| formula | space group | system | method | remark | total spin magnetic moment of the cell [Bohr magnetons] | maximum spin magnetic moment on a single atom [Bohr magnetons] |
|---|---|---|---|---|---|---|
| CdSiMoO6 | P312, No. 149 | neutral O vacancy (VO), 27-atom simulation cell | PBE | - | 2.001 | 0.740 |
| Ge5Si9 | R3m, No. 160 | Bi on the Ge site (BiGe) (site 3 of 5), 20% Bi doping | SCAN | doubtful | 0.489 | 0.101 |
| MgCdZn4O6 | P3m1, No. 156 | neutral Zn vacancy (VZn) (site 3 of 4), 36-atom simulation cell | r²SCAN | doubtful: the moment doesn't fit the electron count, so bands are partly filled on this k-mesh | 1.505 | 0.284 |
| β-trisilicon tetranitride | P63/m, No. 176 | neutral Si vacancy (VSi), 28-atom simulation cell | PBE+D2 | doubtful: the moment doesn't fit the electron count, so bands are partly filled on this k-mesh | 3.888 | 0.628 |